formula, space group, system, method, remark, result
reaction Rh(hfac)(CO)2* → Rh(hfac)(CO)* + CO* on Rh(111) precovered with 0.6 hfac per nm², -, "1.57 nm² cell, hfac: hexafluoroacetylacetonate", harmonic transition-state theory on RPBE//rev-vdW-DF2, "may be too fast, as any rise to the separated fragments isn't counted", "200 °C forward rate constant, log10(k/s⁻¹) 12.7; 300 °C forward rate constant, log10(k/s⁻¹) 12.9; 400 °C forward rate constant, log10(k/s⁻¹) 13.0; log10 of the reactive sticking probability at 300 °C, assuming no blocking by the layer -7.4"
β-Si3N4(0001) with 6.0 NH2 and 6.0 NH per nm², -, "C atom (in a molecule with no bond to the surface; bonded to 3 H and N; one of 8 alike) of intact adsorbed Ti(NMe2)4, coverage 0.67 per nm²", PBEsol ΔSCF on r2SCAN+rVV10 geometries, "its lab check passed, but had no case like this", "C 1s core ionization energy (relative to the vacuum level of the surface with no adsorbate, calibrated using one experimental peak) 289.84 eV"
Hf(NEtMe)4 adsorbed on bare rutile SnO2(110), -, "coverage 0.58 per nm², intact", r2SCAN+rVV10, "not checked against measurements; partly dissociated, with a bond stretched by over 18%; depends on the slab's thickness; at best metastable, as a reacted form is lower in r2SCAN+rVV10", "adsorption energy, negative when adsorption is favourable -4.03 eV"
clean (110)-oriented GaAs surface, -, "reaction AsH2C(CH3)3(g) → AsHC(CH3)3* + H* (dissociative adsorption; AsHC(CH3)3 goes to the Ga atom and H to the As atom) at two top atoms that face each other across a trough (bare Ga and bare As), 1.35 nm² cell", transition-state theory on HSE06-D3(BJ)//r2SCAN+rVV10, r2SCAN+rVV10 missed its lab check on barriers, common logarithm of the rate constant in s⁻¹ for the adsorbed reactant to cross the barrier at 400 °C 8.6; common logarithm of the rate constant in s⁻¹ for the adsorbed reactant to cross the barrier at 550 °C 9.3; common logarithm of the rate constant in s⁻¹ for the adsorbed reactant to cross the barrier at 700 °C 9.8
c-[CH2CH2CH2CH2CH2] adsorbed on Ni2Al3(10-11) with Al termination, -, -, detailed balance with unit sticking on optB88-vdW//rev-vdW-DF2, the same calculation in rev-vdW-DF2 missed its lab check on binding energies, log10 of the desorption rate constant in s⁻¹ at 200 °C 10.5; log10 of the desorption rate constant in s⁻¹ at 300 °C 11.3; log10 of the desorption rate constant in s⁻¹ at 400 °C 11.8
CH2(ad) on an Ir(111) slab preloaded with 1.9 C5H4Et groups per nm², -, 1.61 nm² cell, rev-vdW-DF2, this method missed its lab check on clean surfaces; an adsorbed state may be short-lived, formation energy relative to CH4(g) and H2(g) 0.75 eV
W2N, "I41/amd, no. 141", "free-standing (100) nanofilm (thickness 0.21 nm), 1 atomic layer", RPBE on rescaled r2SCAN geometries, -, "largest atomic moment, m_max 1.38 μ_B; lowest site magnetic moment (largest moment taken as positive) -1.38 μ_B; Σμ_i over all atoms in the 6-atom cell 0.00 μ_B"
alpha-cristobalite SiO2 (101) surface carrying 4.9 × 10¹⁴ single silanols/cm², -, "gain peak (mostly the antisymmetric deformation of CH3 bonded to N; the higher in wavenumber of 2 such) in the infrared difference spectrum (after less before, reacting groups only, field normal to the surface, 20 cm-1 line width) of the step O-H* + Mo(NMe2)4 → O-Mo(NMe2)3* + HNMe2, 1.6 nm² cell", r2SCAN+rVV10, not checked against measurements; the product may have lower forms, "per-cell gain in infrared absorption intensity, given as that of one equally tall line 9.3 km/mol"
AlCl3(a) → AlCl2(a) + Cl(a) on Al-terminated Al3Ti(110) predosed to a coverage of 8.6 Br atoms/nm², -, 1.4 nm² cell, r2SCAN+rVV10//rev-vdW-DF2, "the same calculation in rev-vdW-DF2 missed its lab check on clean surfaces' barriers; the surface itself rearranges; the layer has a lower arrangement that the search missed; the layer rearranges into a higher form than its reference, and a lower one may exist; may include a further rebuilding of the surface; only an estimate, as no saddle converged", forward activation barrier from the adsorbed reactant 1.26 eV
aqueous cleavage of the Si-O bond of Si(OH)2-O in the ring Si(OH)2O(SiH2O)3 (a cluster model of SiO2) by HO2⁻ (keeping its O-O bond), -, "3 further explicit waters, etchant at 1 mol/L, associative path", ωB97M-V/SMD//B3LYP-D4, this method missed its lab check, "free energy of the pre-reaction complex with respect to the isolated reactants at 25 °C -19.5 kJ mol⁻¹; free energy of the Si–O bond-forming transition state TS1 relative to the isolated reactants at 25 °C 24.7 kJ mol⁻¹; Gibbs free energy of the intermediate (adduct) relative to the separated reactants at 25 °C 0.6 kJ mol⁻¹; relative free energy of TS2 at 25 °C (Si-O cleavage, separated reactants taken as zero) 38.2 kJ mol⁻¹; Gibbs energy ΔG of the post-reactive complex relative to the reactants at infinite separation (25 °C) 0.3 kJ mol⁻¹"
"bare Si(001)-(2×1) surface, biaxial strain +3.0%", -, "reaction Bi (second layer) + Si (top layer) → Bi (top layer) + Si (second layer) (direct exchange between the top two layers; the two bonded atoms swap places directly, with no adatom or vacancy to help), 2.51 nm² cell", r2SCAN+rVV10, not checked against measurements; a bare dimer is flat rather than buckled in some state; on this stretched face a flat dimer may be lower, ΔE to the best-site product found -1.42 eV
amorphous In-Ga-Zn-O (In:Ga:Zn = 1:1:4), -, "O atom (bonded to 1 In and 3 Zn; 3.95 Å from the defect) at interstitial H (charge +1; as a hydroxyl; nearest metals Zn at 2.3 Å, Ga at 2.6 Å, Ga at 2.7 Å, In at 2.9 Å and Zn at 2.9 Å)", r²SCAN, "not checked against measurements; a learned potential made the glass; without the cell's charged background, about 0.2 eV higher per unit of positive charge; with the core hole its sign may differ", initial-state ΔBE(O 1s) vs. the O mean in the defect-free film 0.25 eV; change in the atom's initial-state O 1s binding energy on introducing the defect -0.03 eV